At the DFT (PBEsol) level, MnFe2CuN (space group P4/mmm, No. 123) shows a bulk elastic modulus of 222 GPa. According to SevenNet-l3i5 (machine-learned potential), CuBSSe (space group Cc) has a bulk elastic modulus of 91 GPa. According to DFT (PBEsol), YIn2AlN4 (space group Pm) has a bulk elastic modulus of 140 GPa. At the PET-OMAD-S (machine-learned potential) level, BaCaLa2Au (space group P4/mmm, No. 123) shows a bulk elastic modulus of 37 GPa. According to PET-OMAD-S (machine-learned potential), AgSbSe (space group Pnma, No. 62) has a bulk elastic modulus of 44 GPa. At the SevenNet-0 (machine-learned potential) level, TiVGe (space group P-62m, No. 189) shows a bulk elastic modulus of 145 GPa. At the DFT (PBEsol) level, ScHfRuCo (space group F-43m) shows a bulk elastic modulus of 172 GPa. According to HSE06 hybrid DFT, BaGeF6 (space group R-3) has a bulk elastic modulus of 3 GPa. At the PET-OMat-S (machine-learned potential) level, HgZn3Se2Te2 (space group Pm) shows a bulk elastic modulus of 45 GPa. At the HSE06 hybrid DFT level, Ta4C2SiGe (space group P-6m2, No. 187) shows a bulk elastic modulus of 233 GPa. At the MACE-MPA-0 (machine-learned potential) level, Zr3SiC (space group Pm-3m) shows a bulk elastic modulus of 135 GPa. According to DFT (PBEsol), Hf2Ta3VC6 (space group P3m1, No. 156) has a bulk elastic modulus of 304 GPa.